formula & symmetry & case & theory & result \\
\hline
NbW$_{2}$ & Cmmm & (100) surface plane, 8.0 Å thick film & r²SCAN+rVV10 & WF 4.23 eV \\
InGaAlSb3 & Pm & Zn substituting for Al (site 2 of 2), 1 in 4 & r²SCAN+rVV10 & ΔE$_{sub}$ 0.52 eV \\
NbRh8 & I4/mmm & - & DFT-r2SCAN & unit cell dimension a 8.139 Å; c-axis lattice parameter 3.830 Å; density 11.99 g/cm³; average nearest-neighbor distance 2.696 Å; smallest interatomic separation 2.682 Å \\
Ba$_{2}$Sr$_{3}$Pd & Immm & (100) surface plane, 11.0 Å thick film & DFT-r2SCAN & WF 2.49 eV \\